Ge (P63/mmc), hexagonal-diamond structure, in tension along [10-10], other stresses relaxed by HSE06 on r²SCAN geometries (remark: on a coarse k-mesh that may miss the band edges) -> band gap at the r2SCAN maximum stress 0.00 eV